Crystal, Space group, Method, "ρ_ph(300 K) along the best-conducting direction (r2SCAN, SOC-corrected where applicable) [μΩ-cm]"
Li2RhGa, F-43m, r2SCAN meta-GGA, 8.26